compound, space group, functional, V/N [Å^3/atom]
La2Ti4O11, Cmmm, r2SCAN+U, 12.4
NiH2F4, Fdd2, HSE06, 10.2
CoV2O5, C2/c, r2SCAN+U, 12.1
Rb5Pd2Cl9, C2/m, r2SCAN, 29.7
Cs3Au2Sn2, P-42m, PBE, 51.7
Li2Mg, P6/mmm, PBE, 20.4
Th3Pt3As4, P3m1, r2SCAN+rVV10, 22.7
NbI2Br3, Pmmn, HSE06+D3, 38.2
LiSrSF, P4/nmm, HSE06, 17.5
BaZn(O2)2, I-42d, r2SCAN, 16.0
pyrite-type MgSe2, -, r2SCAN, 22.6
SCl8, P1, HSE06+D3, 29.2